{"compound": "reaction Mo(Cp)* + O* → Mo* + cyclo[CH(O)CHCHCHCH]* on Mo(111)", "method": "optB88-vdW//rev-vdW-DF2", "remark": "this method puts whole depositions too far uphill", "reaction energy at infinite separation of the adsorbed species [eV]": 1.92}
{"compound": "Mo(NH)I2* dissociation to Mo(NH)I* and I* on the Mo/N termination of β-Mo2N(001)", "method": "r²SCAN+rVV10//rev-vdW-DF2", "remark": "this method puts whole depositions too far uphill; the program warned about an electronic state", "reaction energy at infinite separation of the adsorbed species [eV]": -0.48}
{"compound": "native oxide of molybdenum, modeled as amorphous MoO3 with 4.1 OH per nm²", "system": "reaction [C2H5O]* + MoCl5 → Cl* + [C2H5O]MoCl4 at a full inhibitor layer of ethanol (bound by EtOH + OH* → C2H5O* + H2O; 3.4 per nm²), less one molecule per cell,, 1.46 nm² supercell", "method": "r²SCAN+rVV10", "remark": "not checked against measurements; in the adsorbed product the ligand only bridges to the surface; one patch of a glass that a learned potential made", "ΔE_rxn (separated reactants → adsorbed products) [eV]": -1.28}
{"compound": "dissociation of adsorbed CCHCHCHC into adsorbed CCHCHCC and H on Ru(10-15)", "method": "rev-vdW-DF2", "remark": "not checked against measurements", "reaction energy at infinite separation of the adsorbed species [eV]": 0.16}
{"compound": "amorphous Al2O3 with 7.2 OH per nm²", "system": "reaction Mo(C6H6)2 → Mo(C6H6)* + C6H6 at a full inhibitor layer of bis(dimethylamino)dimethylsilane (bound by SiMe2(NMe2)2 + H* → SiC4H12N* + C2H7N; 1.8 per nm²), less one molecule per cell,, 1.11 nm² cell", "method": "optB88-vdW//r²SCAN+rVV10", "remark": "not checked against measurements; a structure isn't fully relaxed; one patch of a glass that a learned potential made; the slab has a lower form", "ΔEr for non-interacting reactants going to non-interacting products [eV]": 1.53}
{"compound": "elementary step CCHCHCHCHC* + O* → CCHCHCHCC* + OH* on Ir(111)", "method": "r²SCAN+rVV10//rev-vdW-DF2", "remark": "not checked against measurements", "reaction energy at infinite separation of the adsorbed species [eV]": 0.84}
{"compound": "Cu2O(100) with 5.6 bridging OH per nm² (a model of copper's native oxide)", "system": "reaction HfCl4 → HfCl3* + Cl* at a full inhibitor layer of bis(dimethylamino)dimethylsilane (bound by SiMe2(NMe2)2 + H* → SiC4H12N* + C2H7N; 1.4 per nm²), 1.43 nm² cell", "method": "rev-vdW-DF2//r²SCAN+rVV10", "remark": "not checked against measurements; in the adsorbed product the ligand only bridges to the surface", "ΔE_rxn (separated reactants → adsorbed products) [eV]": -1.03}
{"compound": "surface reaction H2O(ads) + I(ads) → HI(ads) + OH(ads) on the Si-terminated (011) surface of MnP-type RhSi (lattice parameters b < a < c)", "method": "rev-vdW-DF2", "remark": "not checked against measurements", "reaction energy at infinite separation of the adsorbed species [eV]": 0.40}
{"compound": "adsorbate-free AlN(11-20)", "system": "reaction Ge (adatom) + Al (top layer) → Ge (top layer) + Al (adatom) (an adatom's exchange into the top layer), 1.07 nm² surface cell", "method": "rev-vdW-DF2//r²SCAN+rVV10", "remark": "not checked against measurements", "energy of the products relative to the reactants [eV]": 1.14}
{"compound": "W (110), bare", "system": "reaction [C4H7O]* + MoO2Cl2 → Cl* + [C4H7O]MoO2Cl* at a full inhibitor layer of butanal (bound by butanal → C4H7O* + ½ H2; 4.0 per nm²), 1.48 nm² supercell", "method": "optB88-vdW//r²SCAN+rVV10", "remark": "not checked against measurements", "ΔE_rxn (separated reactants → adsorbed products) [eV]": -1.07}
{"compound": "the reaction cyclo[CCHCHCHCHCH]* → cyclo[CCCHCHCHCH]* + H* on Al-terminated Al3Ti(110)", "method": "rev-vdW-DF2", "remark": "not checked against measurements", "reaction energy at infinite separation of the adsorbed species [eV]": 0.24}
{"compound": "conversion of hexafluoroacetylacetonate and H2O to hexafluoroacetylacetone (enol) and OH on rhodium (111) (all species adsorbed)", "system": "Hhfac: hexafluoroacetylacetone (enol), hfac: hexafluoroacetylacetonate", "method": "rev-vdW-DF2", "remark": "not checked against measurements", "reaction energy at infinite separation of the adsorbed species [eV]": 0.04}
{"compound": "α-cristobalite SiO2(101) with 4.9 single silanols per nm²", "system": "reaction O-TaCl4* + H → O-TaCl3* + HCl (ligand's removal by a hydrogen atom; following O-H* + TaCl5 → O-TaCl4* + HCl; the grafted Ta is bonded to one O and one OH of the surface), 1.63 nm² cell", "method": "r²SCAN+rVV10", "remark": "not checked against measurements", "final-state energy with the by-product desorbed, referenced to the isolated reactants [eV]": -0.73, "reaction energy from isolated reactants to adsorbed products (before desorption) [eV]": -0.82, "energy cost of releasing the product molecule from the surface into the gas phase [eV]": 0.09}
{"compound": "amorphous SiO2 with one OH group to six Si (modelled as Si36O75H6)", "system": "reaction Si-OH + NH3 → Si-NH2 + H2O of one molecule with one Si-OH bond, at one 1.61 Å bond picked for a low transition state, with the attacked Si bonded to 4 O, and the leaving O to 1 H and 1 Si at an angle of 131° to the bond", "method": "r²SCAN+rVV10", "remark": "this method missed its lab check on reaction energies; the glass is a bond-switching model", "reaction energy ΔE (from the isolated molecule and bare glass, byproduct released as gas, negative if favorable) [eV]": 0.65}
{"compound": "the reaction Si3H8* → SiH3SiH2SiH2* + H* on Ni/Si-terminated NiSi(111)", "method": "r²SCAN+rVV10//rev-vdW-DF2", "remark": "not checked against measurements", "reaction energy at infinite separation of the adsorbed species [eV]": -1.47}
{"compound": "reaction HMe-amd* → Me-amd* + H* on Co/Si-terminated CoSi(100)", "system": "HMe-amd: N,N'-dimethylacetamidine, Me-amd: N,N'-dimethylacetamidinate", "method": "RPBE//rev-vdW-DF2", "remark": "not checked against measurements", "reaction energy at infinite separation of the adsorbed species [eV]": -0.70}
{"compound": "hydroxylated monoclinic HfO2(001) with 7.6 bridging OH/nm²", "system": "reaction O-H* + TaCl5 → O-TaCl4* + HCl (first ligand exchange), 1.06 nm² surface cell", "method": "RPBE//r²SCAN+rVV10", "remark": "not checked against measurements; other bonds change too", "energy change on going from the separated reactants to the separated products [eV]": 0.27, "reaction energy from separated reactants to adsorbed products, before desorption [eV]": 0.39, "E_des (product) [eV]": -0.11}
{"compound": "otherwise clean (11-20)-oriented AlN surface", "system": "reaction H* + H* → H2(g) (recombinative desorption) at two bonded surface atoms (Al-H and N-H), 1.07 nm² surface cell", "method": "RPBE//r²SCAN+rVV10", "remark": "not checked against measurements", "energy change of reaction, final state = separated products [eV]": 0.60, "reaction energy, final state = products on the surface before desorption [eV]": 0.60, "E_des (product) [eV]": 0.00}
{"compound": "otherwise clean silicon (001)-(2×1) surface", "system": "reaction GeH2* → GeH* + H* (decomposition of an adsorbed fragment; the group's H moves to a surface Si atom that is two bonds from its site) bridging the two atoms of one dimer (Si and Si), 2.36 nm² surface cell", "method": "r²SCAN+rVV10", "remark": "not checked against measurements; the path was followed in a higher electronic state", "energy of the products relative to the reactants [eV]": -0.38}
{"compound": "dissociation of adsorbed CH3C into adsorbed CH2C and an adsorbed H atom on Al-terminated γ-TiAl(110)", "method": "optB88-vdW//rev-vdW-DF2", "remark": "not checked against measurements", "reaction energy at infinite separation of the adsorbed species [eV]": 0.00}
{"compound": "Co(0001)-(1×1)-H with H in fcc sites", "system": "reaction BuSH → SH* + C4H9* (BuSH = butanethiol), 0.84 nm² supercell", "method": "rev-vdW-DF2//r²SCAN+rVV10", "remark": "not checked against measurements", "ΔE_rxn (separated reactants → adsorbed products) [eV]": 1.10}
{"compound": "hydrogenated amorphous silicon carbonitride (a-SiCN:H, 21 at.% H, Si46N32C26H28 cell)", "system": "reaction Si-C + H2O → Si-OH + H-C of one molecule with one Si-C bond, at one 1.92 Å bond picked for a low transition state, with the attacked Si bonded to 1 H, 1 N and 2 C, and the leaving C to 1 H and 3 Si at angles of 97°, 112° and 133° to the bond", "method": "rev-vdW-DF2 on r²SCAN+rVV10 geometries", "remark": "the same calculation in r2SCAN+rVV10 missed its lab check on reaction energies; the glass is a bond-switching model; this glass's gap and easiest reactions may be those of defects", "reaction energy relative to the gas-phase molecule and the pristine glass (negative = exothermic) [eV]": -0.99}
{"compound": "elementary step Ni(NO)* + * → Ni* + NO* on Ni(111)", "method": "optB88-vdW//rev-vdW-DF2", "remark": "this method puts whole depositions too far uphill; a ligand is bound by another atom than usual", "reaction energy at infinite separation of the adsorbed species [eV]": -0.02}
{"compound": "otherwise clean germanium (001)-(2×1) surface", "system": "reaction Cl* + H* → HCl(g) (recombinative desorption) at neighbouring atoms of two dimers in one row (Ge-Cl and Si-H), 2.56 nm² surface cell", "method": "r²SCAN+rVV10", "remark": "not checked against measurements", "energy change of reaction, final state = separated products [eV]": 2.14}